Simulation summary

4H-SiC (P63mc), W on Si's site, 4H polytype, quasi-cubic (k) Si site, charge +2
functional: r²SCAN + T-matrix
remark: not checked against measurements; the defect's scattering is probably a little low; a weak resonance can come from the cell's size
ν<sub>res</sub> for phonon scattering: 3.7 THz

c-Si, Ti<sub>Si</sub> defect, neutral
functional: HSE06 (partly with r²SCAN force constants) + T-matrix
remark: not checked against measurements; from a small supercell, whose images affect the defect strongly
ν<sub>res</sub> for phonon scattering: 2.8 THz

C (Fd-3m, #227), Sb<sub>C</sub> defect, neutral, 1 unpaired electron
functional: r²SCAN + T-matrix
remark: not checked against measurements; leaves out scattering by the defect's spin or reorientation; rough, as its electronic state depends on the k-points; the force constants are rough; sensitive to a small gap between the defect's levels
ν<sub>res</sub> for phonon scattering: 5.4 THz

zinc blende AsGa (F-43m, #216), C<sub>As</sub> defect, charge -1
functional: HSE06 (partly with r²SCAN force constants) + T-matrix
remark: not checked against measurements; the defect's scattering is probably a little low; a weak resonance can come from the cell's size
ν<sub>res</sub> for phonon scattering: 3.8 THz